DFT results

At the Boltzmann transport at a constant relaxation time (r2SCAN's bands fitted to HSE06's, with spin-orbit coupling) level, α-moly disilicide shows a N_v*K* for holes (p = 10²⁰ cm⁻³, T = 600 K) of 1.7.
At the Boltzmann transport at a constant relaxation time (r2SCAN's bands fitted to HSE06's, with spin-orbit coupling) level, yttrium monobismuthide (YBi) [P-6m2] shows a N_v*K* for holes (p = 10²⁰ cm⁻³, T = 600 K) of 9.8.
At the Boltzmann transport at a constant relaxation time (r2SCAN's bands fitted to HSE06's, with spin-orbit coupling) level, RuAl₂ intermetallic [I4/mmm] shows a N_v*K* for holes (p = 10²⁰ cm⁻³, T = 600 K) of 4.8.
According to Boltzmann transport at a constant relaxation time (r2SCAN's bands fitted to HSE06's, with spin-orbit coupling), tetragonal WSi2 [I4/mmm] has a N_v*K* for holes (p = 10²⁰ cm⁻³, T = 600 K) of 1.0.